Simulation summary

SrRh2Zn2 in I4/mmm, no. 139
functional: r2SCAN
hyperbolic bandwidth: 0.00 eV
average interband ε₂ between 800 and 2500 nm: 38